trigonal Nb2Au4Cd3 (space group P-3m1) / r2SCAN meta-GGA / DOS near EF (about ±0.2 eV) 0.567 states/eV per atom / Voigt–Reuss–Hill shear modulus 31.07 GPa / Young's modulus (Voigt–Reuss–Hill average) 86.44 GPa / elastic stiffness coefficient c11 216.2 GPa / elastic stiffness coefficient c12 112.8 GPa / elastic stiffness coefficient c13 92.42 GPa
Sr2RuCuZn6 (space group C2/m) / BEEF-vdW / DOS near EF (about ±0.2 eV) 0.438 states/eV per atom
trigonal Co2Cu3In5 (space group P3m1), pressurized to 4 GPa / GGA-PBEsol / DOS near EF (about ±0.2 eV) 0.550 states/eV per atom / spin polarisation near the Fermi level -28.35 % / maximum local spin moment 0.913 Bohr magnetons
tetragonal TiNbSb (space group I4/mmm) / vdW-DF3-opt1 / DOS near EF (about ±0.2 eV) 0.739 states/eV per atom